DFT results

* ZrSc2Ca3O9 in P-3m1, no. 164: MACE-MPA-0 (machine-learned potential) formation enthalpy -3.0 eV atom⁻¹
* Sn3Zr2Se10 in C2/m, no. 12: r2SCAN+D3(BJ) formation enthalpy -0.9 eV atom⁻¹
* SnCa3Ge5P6 in Cm, no. 8: SCAN (remark: doubtful: it includes the strain energy of another functional's geometry) formation enthalpy -0.5 eV atom⁻¹
* orthorhombic cesium lead bromide: WC (remark: doubtful: it includes the strain energy of another functional's geometry) formation enthalpy -1.4 eV atom⁻¹
* GaNb2 in I4/mmm, no. 139: PET-OMAD-S (machine-learned potential) formation enthalpy -0.2 eV atom⁻¹
* Sc3Sb2Te in C2/m, C2/m order: PBEsol (remark: doubtful: it relaxed to a cell whose proportions differ from the given one's by over 8%) formation enthalpy -1.1 eV atom⁻¹
* HgAs2 in Pna2_1, no. 33: r2SCAN formation enthalpy 0.0 eV atom⁻¹
* tantalum ditelluride (TaTe2) in R-3m, no. 166: optB88-vdW formation enthalpy -0.3 eV atom⁻¹